Calculated properties

monoclinic Au₃AgGe (C2/c, monoclinic) | LDA | volume 17 Å³ per atom
Bi5SiS4 (I4/m) | HISS | average DOS within approximately ±0.2 eV of the Fermi level 0.358 states/eV per atom
Co2CuAl4 (R-3m) | r2SCAN | D_calc 5.304 g/cm^3 | mean nearest-neighbour (NN) spacing 2.404 angstrom | lattice parameter a 4.052 angstrom | cell length c 19.11 angstrom | average Cu-site bond length (14 nearest neighbors) 2.637 angstrom
tetragonal IrFe₆V (P4/mmm, tetragonal) | OFR2 (remark: doubtful) | magnetization M 1.7 Bohr magnetons per atom
trigonal Pt₅S₂Se₄Te₄ (P3m1, trigonal) | r²SCAN+D3(BJ) | lattice parameter a 3.832 angstrom | D_calc 9.493 g/cm^3 | mean nearest-neighbour (NN) spacing 2.561 angstrom
Ag3Cu5 (Cm) | HSE06 | calculated E_g 0.0 eV
monoclinic Al₂MgSe₂Te₂ (C2, monoclinic) | HSE06 | calculated E_g 2.8 eV
monoclinic Sn₂NiCu₄Ag (Pm, monoclinic), +2% biaxial strain in the (010) plane | WC | average DOS within approximately ±0.2 eV of the Fermi level 0.399 states/eV per atom | strain energy E_s 5.814 meV atom⁻¹ | mean in-plane stress σ_∥ (positive = tensile) 2.974 GPa
monoclinic C₆FI₂N₃O₆ (C2, monoclinic), at 1 GPa | rVV10 | volume 15 Å³ per atom
hexagonal aluminium (P6/mmm, hexagonal) | PBEsol | average DOS within approximately ±0.2 eV of the Fermi level 0.420 states/eV per atom | mean Fermi velocity ⟨v_F⟩ 14.57 10⁵ m/s | elastic stiffness coefficient c11 101.6 GPa | elastic stiffness coefficient c12 75.62 GPa | elastic stiffness coefficient c13 38.07 GPa | elastic stiffness coefficient c33 140.9 GPa
NiRhAl2 (Imm2) | LDA | average DOS within approximately ±0.2 eV of the Fermi level 0.548 states/eV per atom | mean Fermi velocity ⟨v_F⟩ 4.382 10⁵ m/s
rhombohedral ordered Hf₀.₇₅Zr₀.₂₅Se₂ (R-3m, rhombohedral) | r²SCAN+D3(BJ) | formation energy -1.6 eV/atom